Formula  Symmetry  System  Functional  WF [eV]
CaRh2Al2  P4/mbm  (100) surface, 7.4 Å film  DFT-PBEsol  4.46